Calculated properties

monoclinic NdLaCs2Se4 (space group P2/m) was studied in r²SCAN+rVV10, where its ΔE_f equals -2.06 eV/atom.
Within DFT (r2SCAN), orthorhombic GaInAs2 (space group Pna2_1) is found to have a ΔE_f of -0.40 eV/atom.
Within DFT-PBEsol, Fe3Sn2Ge (space group P6/mmm) is found to have a ΔE_f of -0.08 eV/atom.
Within r²SCAN+rVV10, Cu2ReBr6 (space group Pnn2) is found to have a ΔE_f of -0.37 eV/atom.
Within DFT (r2SCAN), WRe (space group P42/mmc) is found to have a ΔE_f of 0.07 eV/atom.
Within DFT (r2SCAN), MgTa10O26 (space group Pc) is found to have a ΔE_f of -3.06 eV/atom.
Within DFT (r2SCAN), tetragonal Pt12FeMg3 (space group P4/mmm) is found to have a ΔE_f of -0.55 eV/atom.
Within hybrid DFT (HSE06), AgBi2TaTe2O10 (space group P-1) is found to have a ΔE_f of -1.33 eV/atom.
Within DFT (r2SCAN), tetragonal Cd2Ir4RhSiB2 (space group P4/mbm) is found to have a ΔE_f of -0.32 eV/atom.
Within DFT (r2SCAN), RbCuHfS3 (space group Cmcm) is found to have a ΔE_f of -1.49 eV/atom.
Within r²SCAN+U+rVV10, β-silver(I) molybdate is found to have a ΔE_f of -1.21 eV/atom. In the lab, Ag2MoO4 (Fd-3m) shows a formation enthalpy of -200.5 kcal/mol (298 K).
tetragonal Nb3Si2 (space group P4/mbm) was studied in DFT (r2SCAN), where its ΔE_f equals -0.70 eV/atom.
Within DFT (r2SCAN), Ir11Pt2HgSn12Bi2 (space group R-3m) is found to have a ΔE_f of -0.26 eV/atom.
Within DFT (r2SCAN), cubic Bi3Li3Te2O12 (space group Ia-3d) is found to have a ΔE_f of -1.53 eV/atom.
trigonal Sc3AgLi2S6 (space group P31m) was studied in DFT (r2SCAN), where its ΔE_f equals -1.80 eV/atom.
Within DFT (r2SCAN), FeCo3Pt2 (space group Cmmm) is found to have a ΔE_f of -0.14 eV/atom.
Within vdW-DF3-opt2, hexagonal AlGeTe (space group P6_3mc) is found to have a ΔE_f of -0.28 eV/atom.
Within r²SCAN+rVV10, rhombohedral SnCdF6 (space group R-3) is found to have a ΔE_f of -2.68 eV/atom.
CaLa8Ru27Si17C (space group Cm) was studied in DFT (r2SCAN), where its ΔE_f equals -0.62 eV/atom.
Within DFT (r2SCAN), tetragonal Pt5Pd2Mg (space group I4/mmm) is found to have a ΔE_f of -0.35 eV/atom.
Within DFT (r2SCAN), monoclinic HfZn7PO4N5 (space group Cc) is found to have a ΔE_f of -1.13 eV/atom.
Within DFT (r2SCAN), monoclinic lanthanum oxysulfate (La2O2(SO4)) (space group C2/c) is found to have a ΔE_f of -2.96 eV/atom.
orthorhombic Zr4Ge3Si5 (space group Amm2) was studied in DFT (r2SCAN), where its ΔE_f equals -0.65 eV/atom.
tetragonal MoZr6GdO16 (space group I422) was studied in DFT (r2SCAN), where its ΔE_f equals -3.47 eV/atom.